Calculated properties

r2SCAN meta-GGA run on rhombohedral BaSr2(PO4)2 (space group R-3m, No. 166) finished: rms vibrational amplitude of oxygen in the c direction at 298 K = 0.087 angstrom, root mean square atomic displacement (O, ⊥ c, 298 K) = 0.105 angstrom